DFT results

formula, space group, theory, result
NbGe32Si31, P-43m, r2SCAN meta-GGA, density 3.97 g cm⁻³; energy relative to competing phases 82 meV atom⁻¹; cohesive energy 4.24 eV per atom
Cu3PO4, P-3m1, r2SCAN meta-GGA, density 5.22 g cm⁻³; energy relative to competing phases 98 meV atom⁻¹; cohesive energy 4.56 eV per atom
HfTe, P4/nmm, r2SCAN meta-GGA, density 9.85 g cm⁻³; energy relative to competing phases 27 meV atom⁻¹; cohesive energy 5.10 eV per atom; DOS at E_F 0.60 per eV per atom
ScSbS3, R3m, r2SCAN+rVV10, density 3.85 g cm⁻³; energy relative to competing phases 79 meV atom⁻¹; cohesive energy 4.44 eV per atom
W17O47, P2/m, r2SCAN+U+rVV10, density 7.47 g cm⁻³; energy relative to competing phases -2 meV atom⁻¹; DOS at E_F 0.07 per eV per atom
Sr2HgZn2(PO4)2(TeO3)2, P21/c, r2SCAN+rVV10, density 5.28 g cm⁻³; energy relative to competing phases 12 meV atom⁻¹; cohesive energy 4.73 eV per atom
Co9NbTa2, R-3m, r2SCAN meta-GGA, density 11.50 g cm⁻³; energy relative to competing phases 28 meV atom⁻¹; cohesive energy 5.47 eV per atom; DOS at E_F 0.74 per eV per atom
AuTeSe, P2/c, r2SCAN+rVV10, density 9.02 g cm⁻³; energy relative to competing phases 41 meV atom⁻¹; cohesive energy 3.06 eV per atom; DOS at E_F 0.20 per eV per atom
YIn(BO3)2, R-3, r2SCAN+rVV10, density 4.81 g cm⁻³; energy relative to competing phases 16 meV atom⁻¹; cohesive energy 6.50 eV per atom
PbCu3O6, Cmmm, r2SCAN meta-GGA, density 7.56 g cm⁻³; energy relative to competing phases 31 meV atom⁻¹; cohesive energy 3.88 eV per atom; DOS at E_F 0.23 per eV per atom
ReHfSi, P-62m, r2SCAN meta-GGA, density 13.91 g cm⁻³; energy relative to competing phases -226 meV atom⁻¹; cohesive energy 7.01 eV per atom; DOS at E_F 0.22 per eV per atom
As3Te4, R-3m, r2SCAN+D4, density 6.50 g cm⁻³; energy relative to competing phases 83 meV atom⁻¹; DOS at E_F 0.50 per eV per atom